Within r2SCAN, CsAuHgSe2 (Cmme) (remark: doubtful) is found to have a hole mass (harmonic mean over directions) of 0.632 m_e.